Simulation summary

Within r2SCAN, an ordered alloy with S substituting for 1 of 8 N atoms in AlN (P63mc) (wurtzite-type, uncharged Al8N7S cell in space group P3m1, under pure shear stress along [-12-10] on (10-10), remaining stresses relaxed) (remark: run without spin, though a magnetic state lies lower at the highest stress) is found to have an E_strain at shear strain γ = 21% of 158.2 meV/atom, an E_strain at shear strain γ = 22.8% of 180.7 meV/atom, an E_strain at shear strain γ = 24.5% of 203.3 meV/atom and an E_strain at shear strain γ = 28% of 246.7 meV/atom.
Within ωB97M-V//ωB97X-D3(BJ), the gas-phase dissociative ionization e⁻ + BMe2Br → BMe2⁺ + Br + 2 e⁻ (remark: not checked against measurements) is found to have a 0 K thermochemical threshold energy of 10.42 eV.
Within transition-state theory on optB88-vdW//r2SCAN+rVV10, the reaction [C4H10N]* + Ru(tmm)(CO)3 → [C4H10N]Ru(tmm)(CO)2* + CO (Ru(tmm)(CO)3 = tricarbonyl(trimethylenemethane)ruthenium) at a full inhibitor layer of butylamine (bound by BuNH2 → C4H10N* + ½ H2; 5.6 per nm²), less one molecule per cell, on bare (100) face of TiN (1.78 nm² supercell, gas pressure 10 Pa) (remark: not checked against measurements; a higher saddle may lie on the way; a spectator ligand has slipped on or left its metal; an unconfirmed saddle; its electronic state is in doubt; the separated products may be too high; with estimated vibrations) is found to have a log10 of net reaction events per site per second at 150 °C, disregarding competing reactions of -21.2, a log10 of net reaction events per site per second at 250 °C, disregarding competing reactions of -17.6 and a log10 of net reaction events per site per second at 350 °C, disregarding competing reactions of -15.2.
Within TASK on r2SCAN+rVV10 geometries, a shorted capacitor of tetragonal (P4mm) BaTiO3 (001) between TiC(001) electrodes (16 cation planes thick, ending in TiO2 below and BaO above, rock-salt TiC strained to fit the film, abrupt single-domain model, polarized away from the top interface) (remark: the same calculation in HSE06 missed its lab check; the electrode is strained by up to 8.2%; sensitive to the k-mesh; carriers spilled into the film in r2SCAN+rVV10, so barriers and fields reflect a pinned band edge, not the interface) is found to have an n-type Schottky barrier with polarisation pointing away from the interface of -0.13 eV, an electron injection barrier at the electrode to which the polarization points of -0.11 eV, a hole barrier height for polarization directed away from the interface of 2.75 eV and a hole barrier height for polarization directed toward the interface of 2.73 eV.
*SiFN(CH3)2 → *N(CH3)2 + *SiF on the Si-terminated (112) facet of tetragonal-phase MoSi2 was studied in RPBE//rev-vdW-DF2 (remark: the surface itself rearranges), where its E_TS − E_IS, with the adsorbed reactant as initial state equals 0.01 eV.
The reaction O-H* + Hf(NMe2)4 → O-Hf(NMe2)3* + HNMe2 (Hf(NMe2)4 = tetrakis(dimethylamido)hafnium) on hydroxylated monoclinic ZrO2(-111), with 4.5 bridging OH per nm² (1.33 nm² cell) was studied in r2SCAN+rVV10 (remark: not checked against measurements; the gaseous product is hardly bound there), where its energy of the adsorbed products relative to the separated reactants equals -3.23 eV.
An O atom (bonded to 3 In and 1 Zn at 2.08 to 2.16 Å) in a-InGaZnO4 (melt-quench model no. 3, without defects) was studied in r2SCAN (remark: such values missed their lab check; a learned potential made the glass), where its ¹⁷O QCC (C_Q) equals 1.16 MHz and its electric-field-gradient (EFG) asymmetry η equals 0.43.
Within rev-vdW-DF2, CH3NH on Co/Si-terminated CoSi(100) (remark: this method missed its lab check) is found to have a formation energy referenced to gas-phase CH4, NH3 and H2 of -0.12 eV.
Within PBEsol, the band of the umbrella of CH3 bonded to N (mixed with the antisymmetric deformation of CH3 bonded to N; 4 modes per cell) at the reacting site after the step N-H* + SiMe2(NMe2)2 → N-SiMe(NMe2)2* + CH4 on β-Si3N4(0001) with 6.0 NH2 and 6.0 NH per nm² (1.5 nm² cell) (remark: such values missed their lab check in r2SCAN+rVV10; the product may have lower forms) is found to have a mean harmonic wavenumber weighted by IR intensity of 1387 1/cm.
the gas-phase reaction SnMe3(CF3) → SnMe3 + CF3 was studied in PBE0-D3(BJ), where its bond dissociation enthalpy at 298 K equals 278.8 kJ/mol and its reaction entropy at 298 K and 1 bar equals 176 J/(mol K).
A surface Si atom (bonded to O and 2 C, and to O of the adsorbate; 1.3 Å below the adsorbate-free surface's top heavy atom) beside reacted acetic acid (turned into C3H7O2 (with CH3 from the slab, on Si)) on amorphous SiO2 with 2.1 OSiMe3 and 2.1 OH per nm² (coverage = 0.69/nm2) was studied in r2SCAN+rVV10 (remark: one small patch, and a learned potential made the glass; the surface is metastable, as it has a lower form; other products may be lower), where its Si-O bond distance equals 1.65 Å, its Si-C bond distance equals 1.85 Å and its Si–O(ads) bond length equals 1.64 Å.
Within RPBE, the (21-31) TB in WC-type MoP (remark: not checked against measurements) is found to have a work of separation of the interface of 2.60 J m-2.
Within LAK on r2SCAN geometries, an O atom (bonded to 3 In at 2.08 to 2.16 Å) in amorphous InGaZnO_x (In/Ga/Zn molar ratio 3/1/1) (melt-quench model no. 3, without defects) (remark: such values missed their lab check; a learned potential made the glass) is found to have a ¹⁷O QCC (C_Q) of 4.74 MHz.
Within r2SCAN-D4//ωB97X-D3(BJ), the fragmentation of gaseous Cr(PF3)3 into Cr(PF3)2 and PF3⁻ upon electron capture (remark: not checked against measurements; a ground state's spin is unsure) is found to have a 0 K thermochemical threshold energy of 1.49 eV.
Within RPBE//r2SCAN+rVV10, the reaction 1/2 F2(g) → F(surface) on aluminum (100) surface, bare before adsorption, with 25.1 × 10¹⁴ F atoms/cm² adsorbed (1.27 nm^2 surface supercell) (remark: r2SCAN+rVV10 missed its lab check; a rebuilt layer, which a real surface needn't reach) is found to have an average ΔE of reaction over the coverage range from zero to the present coverage of -4.37 eV and a coverage-averaged reaction energy, 18.9 nm⁻² → this coverage of -4.65 eV.
distorted cubic TaN(100), bare, with adsorbed CO (associative (non-dissociative) adsorption at 0.65 nm⁻²) was studied in vdW-DF2 (remark: the thin slab distorts; the surface is metastable, as it has a lower form; at best metastable, as a reacted form is lower in r2SCAN+rVV10; a bond of the surface opens), where its d_min(C_ads-N_surf) equals 1.19 Å.